{"formula": "an O vacancy with added F near the interface of amorphous La2O3 on amorphous SiO2", "case": "3.1 Å into the amorphous La2O3 from interface 1", "xc": "r2SCAN", "remark": "one site in one model; a lower structure may be missing; not checked against measurements", "F dissociation energy to interstitial F 5.2 Å into a-La2O3, EF at the VBM of a-La2O3 [eV]": 0.49, "E_bind (> 0 if bound) relative to interstitial F 5.2 Å into amorphous La2O3, EF at mid-gap (a-La2O3) [eV]": 0.49}